Computed values

DFT-PBEsol predicts that CdCoNiPb (F-43m) has a magnetization M of 0.27 μB per atom.